{"formula": "C18H4Cl4N4S4", "sg": "P-1", "case": "under 1.5 GPa pressure", "xc": "DD-r²SCANH", "remark": "doubtful: the k-mesh, or the interpolation on it, may be too coarse", "theoretical smallest direct gap [eV]": 2.279}
{"formula": "C18H12N2O2", "sg": "C2", "case": "at 2 GPa", "xc": "LDA", "theoretical smallest direct gap [eV]": 2.718}